{"compound": "MnP-type rhodium germanide", "system": "(1 0 0) slab, d_slab = 5.7 Å", "method": "DFT (PBE)", "remark": "doubtful: it includes the strain energy of another functional's geometry", "E_surf [J/m²]": 1.89}
{"compound": "Mg2AgZn", "space_group": "Fm-3m", "system": "(1 1 0) slab, d_slab = 7.0 Å", "method": "PET-OMat-S (machine-learned potential)", "E_surf [J/m²]": 0.70}
{"compound": "wurtzite indium phosphide", "space_group": "P63mc", "system": "(10-10) slab, d_slab = 7.3 Å", "method": "PET-MAD-S 1.6 (machine-learned potential)", "E_surf [J/m²]": 0.61, "observed": "InP (F-43m): surface energy = 0.86 J/m² (single crystal, (110) face, indentation bend fracture)"}
{"compound": "Al4GeO8", "space_group": "C2/m", "system": "(0 0 1) slab, d_slab = 22.8 Å", "method": "MACE-MPA-0 (machine-learned potential)", "E_surf [J/m²]": 1.27}
{"compound": "layered perovskite LiLaTiO4", "system": "(1 0 0) slab, d_slab = 7.5 Å", "method": "DFT (PBE)", "E_surf [J/m²]": 0.76}
{"compound": "diiron silicide", "space_group": "I4/mmm", "system": "(0 0 1) slab, d_slab = 4.4 Å", "method": "r2SCAN meta-GGA", "remark": "doubtful: it includes the strain energy of another functional's geometry", "E_surf [J/m²]": 2.39}
{"compound": "Tl", "space_group": "P63/mmc", "system": "(11-20) surface, 5.2 Å film", "method": "PET-MAD-S 1.6 (machine-learned potential)", "E_surf [J/m²]": 0.41, "observed": "Tl (phase not stated): mean surface energy = 0.562 J/m² (525 to 559 K)"}
{"compound": "tantalum nitride", "space_group": "P63/mmc", "system": "(10-10) slab, d_slab = 5.1 Å", "method": "DFT (PBEsol)", "E_surf [J/m²]": 2.40}
{"compound": "KCO2", "space_group": "Pbam", "system": "(010) surface, 16.6 Å film", "method": "MACE-MPA-0 (machine-learned potential)", "E_surf [J/m²]": 1.13}
{"compound": "LaCu2Ge2", "space_group": "I4/mmm", "system": "(1 0 0) slab, d_slab = 6.3 Å", "method": "DFT (PBE)", "remark": "doubtful: it includes the strain energy of another functional's geometry", "E_surf [J/m²]": 1.24}
{"compound": "TiNi2Al3", "space_group": "P-3m1", "system": "(10-10) slab, d_slab = 7.2 Å", "method": "DFT-LDA", "remark": "doubtful: it includes the strain energy of another functional's geometry", "E_surf [J/m²]": 1.48}
{"compound": "In2AlNP2", "space_group": "P3m1", "system": "(11-20) slab, d_slab = 5.8 Å", "method": "RPBE", "remark": "doubtful: it includes the strain energy of another functional's geometry", "E_surf [J/m²]": 0.58}
{"compound": "titanium dioxide-B", "system": "(1 0 0) slab, d_slab = 17.5 Å", "method": "SCAN", "remark": "doubtful: it includes the strain energy of another functional's geometry", "E_surf [J/m²]": 0.97, "observed": "TiO2 (rutile, P42/mnm): mean surface energy = 2.2 J/m² (calorimetry)"}
{"compound": "InGaAl2Sb4", "space_group": "Cm", "system": "(010) surface, 11.0 Å film", "method": "r2SCAN meta-GGA", "E_surf [J/m²]": 0.56}
{"compound": "NbSiC2", "space_group": "P3m1", "system": "(11-20) slab, d_slab = 9.7 Å", "method": "DFT (PBEsol)", "remark": "doubtful: it includes the strain energy of another functional's geometry", "E_surf [J/m²]": 1.91}
{"compound": "Cd6S3TeSe2", "space_group": "P31m", "system": "(10-10) slab, d_slab = 13.0 Å", "method": "Stillinger-Weber (force field)", "E_surf [J/m²]": 0.80}